Calculated properties

When the reaction Ru(CH2CHCH2)2* → Ru(CH2CHCH2)* + CH2CHCH2* on Ru(0001) is calculated with rev-vdW-DF2 (remark: close to its periodic image, so may depend on the cell's size), the Ru–C distance in the transition state, breaking bond is 3.14 Å, the absolute value of the transition-state imaginary frequency, frozen slab is 118 cm^-1 and the net Bader charge of the adsorbate at the transition state is -0.61 e.